DFT (r2SCAN) predicts that NaCu$_{2}$U$_{2}$S$_{6}$ in P$\bar{1}$ has a net magnetic moment of 0.3 μB per atom.
DFT (r2SCAN) predicts that Nb$_{6}$MnSn in Pm$\bar{3}$ has a net magnetic moment of 0.1 μB per atom.
r²SCAN+U predicts that Sr3Ca5Mn7TiO24 in Cm has a net magnetic moment of 0.1 μB per atom.
r²SCAN+U predicts that bonaccordite (Ni$_{2}$FeO$_{2}$(BO$_{3}$)) has a net magnetic moment of 0.3 μB per atom.
DFT (r2SCAN) predicts that Rh2CuSb in Fm-3m has a net magnetic moment of 0.1 μB per atom.
DFT (r2SCAN) gives La$_{4}$Co$_{3}$ in R$\bar{3}$m a net magnetic moment of 0.0 μB per atom.
r²SCAN+U+rVV10 gives Cs2CrBr2Cl2 in Cmce a net magnetic moment of 0.6 μB per atom.
r²SCAN+rVV10 predicts that LiNb$_{2}$OTe$_{4}$Cl$_{10}$ in P1 has a net magnetic moment of 0.0 μB per atom.
DFT (r2SCAN) predicts that Zr$_{2}$CrIn in P4/mmm has a net magnetic moment of 0.2 μB per atom.
r²SCAN+U+rVV10 predicts that MnH₂I₅ in #1 has a net magnetic moment of 0.0 μB per atom.
r²SCAN+U predicts that CsNp(PO$_{4}$)$_{2}$ in P$\bar{3}$ has a net magnetic moment of 0.2 μB per atom.
DFT (r2SCAN) predicts that FeCoGa$_{2}$ in P4/mmm has a net magnetic moment of 0.0 μB per atom.
DFT (r2SCAN) gives Ni3Ir3Ga2 in Pmmm a net magnetic moment of 0.0 μB per atom.
DFT (r2SCAN) gives LaZrFe$_{10}$ in Pmmm a net magnetic moment of 2.0 μB per atom.
DFT (r2SCAN) gives CoIrGa2 in P4/mmm a net magnetic moment of 0.0 μB per atom.
r²SCAN+U+rVV10 gives Na$_{2}$TlTiCl$_{6}$ in P1 a net magnetic moment of 0.1 μB per atom.